Calculated properties

## orthorhombic CdSb₂ (space group Pna2₁)
DFT-PBEsol results
remark: without LO-TO splitting
highest zone-center phonon frequency: 182 cm⁻¹

## YGaN2 (space group R3m)
DFT-HSE06 results
volume: 15 Å³ per atom

## cubic ordered Mg₀.₂₅Zn₀.₇₅Te (space group P4̄3m), biaxially strained by -3% in the (110) plane
DFT-PBEsol results
lowest optical phonon at the zone centre (negative if imaginary): 45.07 cm⁻¹

## LaPdMnGe2 (space group I-4m2), +1% biaxial strain in the (110) plane
DFT (LDA) results
density of states within about 0.2 eV of the Fermi level: 0.583 states/eV per atom
spin polarisation near the Fermi level: -3.95 %
largest spin moment on one atom: 3.337 μB

## CdBiS2I (space group C2/m), on the lattice of MgBiS2I
PET-OMat-S (machine-learned potential) results
lowest optical phonon at the zone centre (negative if imaginary): 27.31 cm⁻¹

## trigonal Sr₂MgS₃ (space group P3̄m1)
rev-vdW-DF2 results
lowest optical phonon at the zone centre (negative if imaginary): 91.46 cm⁻¹

## cubic V₃Mo (space group Fm3̄m)
M06-SX results
density of states within about 0.2 eV of the Fermi level: 0.927 states/eV per atom
mean Fermi velocity: 7.320 10⁵ m/s

## cubic cobalt distannide (CoSn₂) (space group Fm3̄m), biaxially strained by -1% in the (001) plane
DFT-PBEsol results
theoretical band gap: 0.0 eV

## tetragonal CaCu₂SiAs (space group I4mm), keeping the CaPd₂SiAs lattice
DFT-r2SCAN results
density of states within about 0.2 eV of the Fermi level: 0.221 states/eV per atom
Drude plasma energy (mean over directions): 4.500 eV
Drude plasma energy (in the basal plane): 4.692 eV
Drude plasma energy (along c): 4.090 eV
resistivity times mean free path, ρλ (mean over directions): 19.80 10⁻¹⁶ Ω m²
resistivity times mean free path, ρλ (in the basal plane): 18.97 10⁻¹⁶ Ω m²

## hexagonal strontium oxide (SrO) (space group P6₃/mmc)
M06-SX results
theoretical smallest direct gap: 3.805 eV
experimental value: SrO (NaCl type, Fm-3m): smallest direct gap 5.79 eV (single crystal, 2 K, direct gap at X point)

## hexagonal Ca₃InAsO₃ (space group P6₃/mmc)
DFT-PBEsol results
remark: without LO-TO splitting
highest zone-center phonon frequency: 777 cm⁻¹

## monoclinic VRh (space group P2/m), biaxially strained by +2% in the (001) plane
DFT (LDA) results
density of states within about 0.2 eV of the Fermi level: 0.764 states/eV per atom
energy relative to the unstrained cell: 15.45 meV/atom
mean in-plane stress, positive in tension: 8.679 GPa